Compound  Space group  System  Theory  Computed minimum direct band gap [eV]
As₄Te₅  P2₁/m  at 1.5 GPa  HSE06+D3  1.244